We ran GGA-PBE on the neutral V_Bi defect in rhombohedral BiLuSbSc [#160] (28-atom host supercell) and found that its density of states within about 0.4 eV of the Fermi energy is 0.300 states/eV per atom. We ran GGA-PBEsol on the neutral V_C defect (next to 3 Mo and 1 Si) in trigonal ordered W0.5Mo0.5SiC2 [#156] (32-atom host supercell) and found that its density of states within about 0.4 eV of the Fermi energy is 0.318 states/eV per atom.